Computed values

According to r²SCAN+rVV10, a t-Hf0.5Zr0.5O2 (100) slab in vacuum (P42/nmc, 16 cation layers) (3.6 x 3.6 x 5.2 Å reference cell for hkl, interleaved Hf and Zr planes, uncovered surfaces) (remark: not checked against measurements) has an effective CN in cation plane 7, numbered from the surface inward and averaged over both faces of 6.6 and an effective CN in cation plane 8, numbered from the surface inward and averaged over both faces of 6.7.
At the r²SCAN+rVV10 level, a Pca2_1 HfO2 (101) slab in vacuum (8 cation layers) (polar axis c, in-plane lattice relaxed, with areas as cut, with 1 × (OH⁻ added on the positive face and H⁺ added on the negative face) per 36 Å² cell) (remark: not checked against measurements) shows an effective CN in cation plane 7, counted from the surface toward which the polarization points of 6.3 and an effective CN in cation plane 8, counted from the surface toward which the polarization points of 5.2.
According to r²SCAN+rVV10, a free-standing (011) film of 8 cation layers cut from polar orthorhombic (Pca21) ZrO2 (polar axis c, with 1 × (O replaced by N on the positive face and H⁺ added on the negative face) per 38 Å² cell) (remark: not checked against measurements) has an effective CN in cation plane 7, counted from the surface toward which the polarization points of 6.8 and an effective CN in cation plane 8, counted from the surface toward which the polarization points of 5.3.